compound & space group & method & result \\
\hline
Li2FeCO7P & #2 & r2SCAN+U & hole mass (at 14° from [10−1]) 17 m_e; hole mass (at 15° from [101]) 30 m_e \\
Zn4KSbO7 & #186 & r²SCAN & hole mass (in the ab plane) 2.5 m_e; hole mass (along c) 13 m_e \\
AlAuS2 & #15 & r²SCAN & hole mass (at 8° from c) 0.27 m_e; hole mass (along b) 0.95 m_e; hole mass (at 8° from the normal to the bc plane) 1.2 m_e \\
V3Na2SeS6 & #38 & r²SCAN & hole mass (along c) 2.4 m_e; hole mass (along a) 3.5 m_e; hole mass (along b) 5.8 m_e \\
Cd3Te2O6Cl2 & #12 & r2SCAN+rVV10 & hole mass (along b) 0.95 m_e; hole mass (at 5° from [10−1]) 1.1 m_e; hole mass (at 22° from the normal to the ab plane) 2.4 m_e \\
MoNb12O33 & #1 & r²SCAN & hole mass (along a) 3.5 m_e; hole mass (at 2° from [01−1]) 14 m_e \\
KLaS2 & P63/mmc & r2SCAN+rVV10 & hole mass (in the ab plane) 2.6 m_e; hole mass (along c) 1.0 m_e \\
Li4SmTm3Te8 & R-3m & r2SCAN+rVV10 & hole mass (in the ab plane) 0.77 m_e; hole mass (along c) 0.38 m_e \\
Al2NiS4 & #91 & r²SCAN & hole mass (in the ab plane) 3.2 m_e; hole mass (along c) 0.89 m_e \\
Ba2BiOsO6 & R-3 & r²SCAN & hole mass (in the ab plane) 2.1 m_e; hole mass (along c) 2.0 m_e \\
GdRaCl5 & #15 & r2SCAN+rVV10 & hole mass (at 14° from a) 0.82 m_e; hole mass (at 14° from the normal to the ab plane) 1.9 m_e; hole mass (along b) 5.0 m_e \\
Ga2Cd3Cl8 & #12 & r2SCAN+rVV10 & hole mass (at 2° from [101]) 1.3 m_e; hole mass (along b) 2.1 m_e; hole mass (at 23° from c) 2.3 m_e \\
Sn2InYBr8 & #10 & r2SCAN+rVV10 & hole mass (along b) 0.42 m_e; hole mass (at 6° from [101]) 1.1 m_e; hole mass (at 9° from [10−1]) 3.1 m_e \\
CeK2Br4Cl2 & #12 & r2SCAN+rVV10 & hole mass (along b) 0.91 m_e; hole mass (along c) 1.7 m_e \\
K2Tl2SnO6 & C2/m & r²SCAN & hole mass (along b) 1.8 m_e; hole mass (at 7° from the normal to the bc plane) 7.4 m_e; hole mass (at 7° from c) 31 m_e \\
ZnAl2Te2Se2 & C2 & r2SCAN+rVV10 & hole mass (along a) 0.23 m_e; hole mass (along b) 2.3 m_e; hole mass (normal to the ab plane) 19 m_e \\